DFT results

α-quartz SiO2 (P3221), interstitial Na, charge +1 by DFT (r2SCAN) (remark: such values missed their lab check) -> initial-state chemical shift of the O 1s binding energy with respect to the defect-free host, averaged over 2 atoms located 2.2 Å from the center of the defect 1.31 eV, initial-state chemical shift of the O 1s binding energy with respect to the defect-free host, averaged over 3 atoms located 2.4 Å from the center of the defect 1.28 eV, initial-state O 1s core-level shift ΔEB with respect to the perfect crystal for the atom at 2.5 Å from the defect centre 1.28 eV, initial-state chemical shift of the O 1s binding energy with respect to the defect-free host, averaged over 2 atoms located 3.5 Å from the center of the defect 0.80 eV, initial-state O 1s core-level shift ΔEB with respect to the perfect crystal for the atom at 3.6 Å from the defect centre 0.86 eV